First-principles data

| formula | symmetry | system | theory | remark | result |
|---|---|---|---|---|---|
| diamond-cubic Ge | Fd-3m | interstitial H, at the measured lattice, charge -1, C3v symmetry, local vibrational mode: the highest of 2, mainly a stretch of Ge-H | DFT-PBEsol | the cell may be too small | harmonic wavenumber for a supercell of 64 lattice sites with single-k-point sampling 1300 cm⁻¹ |
| Cu | Fm-3m | free-standing 3.1 nm thick (111) film, 15 atomic layers, with 9 H atoms/nm² adsorbed in an ordered layer on the top face | DFT-r2SCAN | this method missed its lab check on elements' work functions | work function Φ averaged over both faces 4.83 eV |
| Rh single atom on defective free-standing 1H-MoS2 monolayer with a seven-atom vacancy (1 Mo + its 6 S neighbours) | - | adatom at its adsorption site, supercell with 74 sheet atoms | HSE06+rVV10 on r2SCAN+rVV10 geometries | - | absolute HOMO level on the vacuum scale, atom side -6.07 eV; energy of the lowest unoccupied state referenced to the atom-side vacuum level -5.51 eV |
| wurtzite Al0.67Sc0.33N doped with Zn on 18.8% of cation sites and charge-compensated by vacancies on 6.25% of the N sites | - | zero pressure, single Al23Sc16Zn9N45 SQS realization, uniform (no nucleation or domain walls) switching through the layered hexagonal structure | DFT-r2SCAN | - | spontaneous polarization Ps (half the switched charge along c) 81.7 μC/cm² |
| carbon-bridged OSG (SiCOH) with bridging CH2:O = 1:3 (model Si32C16O48H32) | - | reaction Si-C + HF → Si-F + H-C of one molecule with one Si-C bond, TS at a single typical site (before reaction: bond length 1.86 Å, Si under attack with 2 O and 2 C neighbors, departing C with 2 H and 2 Si at 108°, 110° and 118° to the bond) | r2SCAN+rVV10 | the glass is a bond-switching model | attacked-Si Bader charge 3.05 e; AIM charge on the departing carbon atom -1.29 e; atoms-in-molecules (AIM) net charge of the molecule's fluorine -0.80 e; transferred-H Bader charge 0.41 e |
| gaseous Co(SiH3)(CO)2 | - | name: dicarbonyl(silyl)cobalt | PBE0-D3(BJ)//ωB97X-D3(BJ) | not checked against measurements | E(neutral) − E(anion) at the anion's equilibrium geometry 2.57 eV |
| amorphous gallium-zinc oxide (1:2 Ga:Zn) | - | H atom (of a hydroxyl; nearest O at 0.967 and 2.49 Å; its O has Zn at 1.89 Å (which has 4 O), Zn at 2.13 Å (6 O)) at interstitial H (charge -1; as a hydroxyl; nearest metals Ga at 2.3 Å, Zn at 2.3 Å, Zn at 2.4 Å, Zn at 2.6 Å and Zn at 2.7 Å) | DFT-r2SCAN | such values missed their lab check, which had only other elements; a learned potential made the glass; metals trap two of the electrons, and in HSE06 such forms are almost never as stable as charge +1; includes a lasting rearrangement of the glass | ²H quadrupolar coupling constant (C_Q) 0.295 MHz; asymmetry parameter η of the electric field gradient tensor 0.04 |
| OSiO adsorbed on Al-terminated RuAl(100) | - | - | optB88-vdW//rev-vdW-DF2 | the same calculation in rev-vdW-DF2 missed its lab check | formation energy taking H2O(g), SiH4(g) and H2(g) as reference states -3.55 eV |